DFT-PBEsol predicts that CaCuGa2Ge [I4mm] has an average DOS within approximately ±0.2 eV of the Fermi level of 0.220 states/eV per atom, a Drude plasma energy ħω_p averaged over directions of 5.198 eV, a basal-plane Drude plasma energy ħω_p of 6.038 eV, a ħω_p,c of 2.853 eV, a direction-averaged ρλ of 18.02 10⁻¹⁶ Ω m² and a product of resistivity and electron mean free path in the ab plane of 13.51 10⁻¹⁶ Ω m². DFT (LDA) gives CdScAu2Si2 [P-6m2] an average DOS within approximately ±0.2 eV of the Fermi level of 0.312 states/eV per atom. DFT (r2SCAN) gives Co2RhAl3 [Cmmm] an average DOS within approximately ±0.2 eV of the Fermi level of 0.360 states/eV per atom. DFT-PBEsol gives WIr7 [Fm-3m] an average DOS within approximately ±0.2 eV of the Fermi level of 0.703 states/eV per atom, a GH of 243.7 GPa, a Hill-averaged Young's modulus of 603.4 GPa, a C11 of 643.0 GPa, a C12 of 254.8 GPa and a C44 of 283.7 GPa. r2SCAN+SOC gives Mg2Pd3Sb [P-3m1] an average DOS within approximately ±0.2 eV of the Fermi level of 0.351 states/eV per atom. DFT-PBEsol predicts that Mg2LuAs2 [P-3m1] (on the lattice of Mg2LaAs2) has an average DOS within approximately ±0.2 eV of the Fermi level of 0.429 states/eV per atom. v2-sregTM gives Ni2B [I4/mcm] (+1% biaxial strain in the (001) plane) an average DOS within approximately ±0.2 eV of the Fermi level of 0.639 states/eV per atom. hybrid DFT (HSE06) predicts that B19 VPt (+3% uniaxial strain along [001]) has an average DOS within approximately ±0.2 eV of the Fermi level of 0.814 states/eV per atom, a ⟨vF⟩ of 4.061 10⁵ m/s, an energy difference ΔE with respect to the unstrained lattice of 9.778 meV per atom and a uniaxial stress (tension positive) of 7.320 GPa. DFT (r2SCAN) gives Ti3Nb2Zn [Cmmm] an average DOS within approximately ±0.2 eV of the Fermi level of 1.268 states/eV per atom, a Drude plasma energy ħω_p averaged over directions of 4.324 eV and a direction-averaged ρλ of 8.789 10⁻¹⁶ Ω m². DFT-PBEsol gives MgTiCuZn [F-43m] (at 10 GPa) an average DOS within approximately ±0.2 eV of the Fermi level of 0.495 states/eV per atom and a ⟨vF⟩ of 4.340 10⁵ m/s. r2SCAN+D3(BJ)-ATM gives ZnHf4InC2 [P-6m2] (on the lattice of MgHf4InC2) an average DOS within approximately ±0.2 eV of the Fermi level of 0.408 states/eV per atom. DFT-PBEsol predicts that TiTaGaC [P-3m1] (-1.5% biaxial strain in the (0001) plane) has an average DOS within approximately ±0.2 eV of the Fermi level of 0.267 states/eV per atom, an energy difference ΔE with respect to the unstrained lattice of 7.384 meV per atom and a mean in-plane normal stress in the tension-positive convention of -5.871 GPa. SCAN gives CaIrCuSi2 [I-4m2] an average DOS within approximately ±0.2 eV of the Fermi level of 0.386 states/eV per atom. SOGGA predicts that CdHg2STe2 [C222] has an average DOS within approximately ±0.2 eV of the Fermi level of 0.029 states/eV per atom. rSCAN predicts that NbTa2Mo [Fm-3m] (on the lattice of NbW2Mo) has an average DOS within approximately ±0.2 eV of the Fermi level of 0.985 states/eV per atom and a ⟨vF⟩ of 6.465 10⁵ m/s. rSCAN gives WCu2 [P6/mmm] (on the lattice of TiCu2) an average DOS within approximately ±0.2 eV of the Fermi level of 0.906 states/eV per atom. r2SCAN+rVV10 gives cubic BaFeO3 [Pm-3m] an average DOS within approximately ±0.2 eV of the Fermi level of 0.126 states/eV per atom, a spin polarization ratio near the Fermi energy of 69.08 % and a highest spin magnetic moment among all atomic sites of 3.381 μB. hybrid DFT (HSE06) predicts that Hf4Si3Ge [Pmm2] has an average DOS within approximately ±0.2 eV of the Fermi level of 0.257 states/eV per atom. DFT (LDA) predicts that Ti3Rh [Fm-3m] (remark: not the ground state) has an average DOS within approximately ±0.2 eV of the Fermi level of 1.518 states/eV per atom, a ⟨vF⟩ of 3.139 10⁵ m/s and a highest spin magnetic moment among all atomic sites of 0.000 μB. SCAN predicts that WAs2 [C2/m] (-0.5% biaxial strain in the (001) plane) has an average DOS within approximately ±0.2 eV of the Fermi level of 0.321 states/eV per atom. r2SCAN-L predicts that ordered Hf0.5Zr0.5Mo2 [F-43m] has an average DOS within approximately ±0.2 eV of the Fermi level of 0.543 states/eV per atom. DFT (LDA) predicts that A15 V3Ga has an average DOS within approximately ±0.2 eV of the Fermi level of 1.867 states/eV per atom. r2SCAN+SOC predicts that Hf2Ge [I4/mcm] (-3% biaxial strain in the (001) plane, other dimensions held) has an average DOS within approximately ±0.2 eV of the Fermi level of 0.378 states/eV per atom, an energy difference ΔE with respect to the unstrained lattice of 40.28 meV per atom and a mean in-plane normal stress in the tension-positive convention of -11.93 GPa. HSE03 gives RbCu4P3 [R-3m] an average DOS within approximately ±0.2 eV of the Fermi level of 0.389 states/eV per atom. DFT (r2SCAN) predicts that Ca2RhAgGa [Imm2] has an average DOS within approximately ±0.2 eV of the Fermi level of 0.449 states/eV per atom. HLE17 predicts that Ti2AlN [P63/mmc] (-2% uniaxial strain along [1-100]) has an average DOS within approximately ±0.2 eV of the Fermi level of 0.507 states/eV per atom. LDA (VWN) gives RuRh7 [Fm-3m] (remark: doubtful) an average DOS within approximately ±0.2 eV of the Fermi level of 1.284 states/eV per atom. TPSS gives Ti5NbC3 [P31m] an average DOS within approximately ±0.2 eV of the Fermi level of 0.871 states/eV per atom. hybrid DFT (HSE06) gives Hf2Sn [I4/mmm] an average DOS within approximately ±0.2 eV of the Fermi level of 0.294 states/eV per atom, a ⟨vF⟩ of 4.439 10⁵ m/s, a GH of 60.86 GPa, a Hill-averaged Young's modulus of 156.1 GPa, a C11 of 165.2 GPa and a C12 of 120.5 GPa. DFT-PBEsol gives Cs2NaCdF6 [Fm-3m] (+1.2% biaxial strain in the (001) plane) an average DOS within approximately ±0.2 eV of the Fermi level of 0.861 states/eV per atom, an energy difference ΔE with respect to the unstrained lattice of 1.025 meV per atom and a mean in-plane normal stress in the tension-positive convention of 0.756 GPa. DFT (LDA) predicts that NbNi [P4/mmm] has an average DOS within approximately ±0.2 eV of the Fermi level of 0.864 states/eV per atom, a ⟨vF⟩ of 4.659 10⁵ m/s, a GH of 52.92 GPa, a Hill-averaged Young's modulus of 147.2 GPa, a C11 of 343.3 GPa and a C12 of 149.5 GPa. When NbNi (amorphous) is measured, the Young's modulus is 129 GPa. DFT (r2SCAN) predicts that NiTe [R-3m] (+1% uniaxial strain along [1-100]) has an average DOS within approximately ±0.2 eV of the Fermi level of 0.660 states/eV per atom and a ⟨vF⟩ of 5.162 10⁵ m/s.